First-principles data

With r²SCAN, we obtain for CuSnO2 (space group No. 6) a density of states within about 0.2 eV of the Fermi level of 0.261 states/eV per atom and a mean Fermi velocity of 3.994 10⁵ m/s.
Calculations on MoSnSe4 (space group No. 187) (at the lattice parameters of MoReSe4) with rev-vdW-DF2 yield a density of states within about 0.2 eV of the Fermi level of 0.359 states/eV per atom.
With SCAN, we obtain for Ti2IrPtSi4 (space group No. 6) (under biaxial strain of +3% in the (100) plane) a density of states within about 0.2 eV of the Fermi level of 0.500 states/eV per atom, an energy relative to the unstrained cell of 21.74 meV/atom and a mean in-plane stress, positive in tension of 8.299 GPa.
Calculations on BaSrFeBiSe6 (space group No. 216) with GGA-PBEsol yield a density of states within about 0.2 eV of the Fermi level of 0.856 states/eV per atom, a spin polarisation near the Fermi level of -17.37 % and a largest spin moment on one atom of 2.541 μB.
With GGA-PBE, we obtain for ZrNbW2N4 (space group Pmm2) (-1% biaxial strain in the (001) plane) a density of states within about 0.2 eV of the Fermi level of 0.265 states/eV per atom.
Calculations on Hf2Cd (space group No. 139) with LDA yield a density of states within about 0.2 eV of the Fermi level of 0.710 states/eV per atom and a mean Fermi velocity of 3.286 10⁵ m/s.
With r²SCAN, we obtain for HfNb2CN2 (space group P-3m1) (on the lattice of TiNb2CN2) a density of states within about 0.2 eV of the Fermi level of 0.325 states/eV per atom.
Calculations on ordered Ge0.5Si1.5C3 (space group No. 160) (under an applied pressure of 2 GPa) with rev-vdW-DF2 (remark: doubtful) yield a density of states within about 0.2 eV of the Fermi level of 0.176 states/eV per atom.
With BLYP, we obtain for NbMo2Si6 (space group C222) a density of states within about 0.2 eV of the Fermi level of 0.299 states/eV per atom.
Calculations on Ca2PbH6 (space group No. 164) with GGA-PBE (remark: doubtful) yield a density of states within about 0.2 eV of the Fermi level of 0.054 states/eV per atom.
Calculations on Hf2CSi (space group No. 166) with GGA-PBEsol yield a density of states within about 0.2 eV of the Fermi level of 0.361 states/eV per atom and a mean Fermi velocity of 5.796 10⁵ m/s.
Calculations on VWN2 (space group R-3m) (on the lattice of ZrWN2) with GGA-PBEsol yield a density of states within about 0.2 eV of the Fermi level of 0.928 states/eV per atom, a mean Fermi velocity of 3.147 10⁵ m/s and a spin polarisation near the Fermi level of 49.08 %.
With LDA, we obtain for MnPtCo6 (space group P4/mmm) (on the lattice of MnFeCo6) (remark: doubtful) a density of states within about 0.2 eV of the Fermi level of 1.607 states/eV per atom and a largest spin moment on one atom of 0.664 μB.
With LDA, we obtain for GeGa2Te4 (space group I-4m2) a density of states within about 0.2 eV of the Fermi level of 0.552 states/eV per atom.
With AM05, we obtain for Fe3NiB2 (space group No. 42) (+1.12% shear, axes [001] and [100]) a density of states within about 0.2 eV of the Fermi level of 0.741 states/eV per atom, a spin polarisation near the Fermi level of -19.59 % and a largest spin moment on one atom of 2.002 μB.
Calculations on HfMoNb2N4 (space group No. 25) with GGA-PBE yield a density of states within about 0.2 eV of the Fermi level of 0.182 states/eV per atom.
With GGA-PBEsol, we obtain for SrPd2As2 (space group I4/mmm) a density of states within about 0.2 eV of the Fermi level of 0.407 states/eV per atom.
With GGA-PBEsol, we obtain for InSbSe3 (space group No. 160) (under an applied pressure of 2 GPa) a density of states within about 0.2 eV of the Fermi level of 0.402 states/eV per atom.
Calculations on GeVCSn (space group No. 160) with r2SCAN+rVV10 (remark: doubtful: the average over energy may be far from the value at the Fermi level itself, and can even change the other way) yield a density of states within about 0.2 eV of the Fermi level of 0.502 states/eV per atom.
With r²SCAN, we obtain for HfMoO4F2 (space group No. 47) a density of states within about 0.2 eV of the Fermi level of 0.200 states/eV per atom.
Calculations on Zn4Bi2S (space group P4/mmm) with r²SCAN yield a density of states within about 0.2 eV of the Fermi level of 0.332 states/eV per atom.
Calculations on TaHf5 (space group No. 189) with r²SCAN yield a density of states within about 0.2 eV of the Fermi level of 1.012 states/eV per atom.
Calculations on indium antimonide (space group No. 129) (at the lattice parameters of InBi) with LDA (remark: doubtful) yield a density of states within about 0.2 eV of the Fermi level of 0.345 states/eV per atom.
Calculations on H2CoO2 (space group No. 164) (under biaxial strain of -0.5% in the (0001) plane) with r²SCAN (remark: doubtful: the average over energy may be far from the value at the Fermi level itself, and can even change the other way) yield a density of states within about 0.2 eV of the Fermi level of 1.007 states/eV per atom.
Calculations on WP (space group P-6m2) with GGA-PBE yield a density of states within about 0.2 eV of the Fermi level of 0.398 states/eV per atom and a mean Fermi velocity of 6.590 10⁵ m/s.
With GGA-PBE, we obtain for Ge2C (space group No. 164) a density of states within about 0.2 eV of the Fermi level of 0.209 states/eV per atom.
With GGA-PBE, we obtain for Zr2VW3 (space group No. 65) a density of states within about 0.2 eV of the Fermi level of 1.091 states/eV per atom.
Calculations on antiperovskite Cr3GaN (space group Pm-3m) with LDA yield a density of states within about 0.2 eV of the Fermi level of 1.004 states/eV per atom.
With r²SCAN, we obtain for tungsten (space group No. 229) a density of states within about 0.2 eV of the Fermi level of 0.392 states/eV per atom, a mean Fermi velocity of 8.737 10⁵ m/s, a shear modulus (Hill average) of 159.0 GPa, a Young's modulus (Hill average) of 411.3 GPa, an elastic constant C11 of 570.1 GPa and an elastic constant C12 of 213.0 GPa. In experiments on it, the shear modulus is 153 GPa (bcc), the Young's modulus is 411 GPa (fiber), the C11 is 522.39 GPa (cubic, single crystal, 297 K) and the C12 is 204.5 GPa (single crystal, 298 K).
With GGA-PBEsol, we obtain for Ni3Cu5 (space group No. 8) (under biaxial strain of +0.75% in the (001) plane) (remark: doubtful) a density of states within about 0.2 eV of the Fermi level of 0.778 states/eV per atom.
With GGA-PBEsol, we obtain for PtPdNi2Ge4 (space group No. 6) (under biaxial strain of +2.4% in the (001) plane) a density of states within about 0.2 eV of the Fermi level of 0.265 states/eV per atom, an energy relative to the unstrained cell of 10.91 meV/atom and a mean in-plane stress, positive in tension of 4.973 GPa.
With revTPSS, we obtain for Ni2OSCl2 (space group Pmm2) a density of states within about 0.2 eV of the Fermi level of 0.411 states/eV per atom, a spin polarisation near the Fermi level of 28.51 % and a largest spin moment on one atom of 0.570 μB.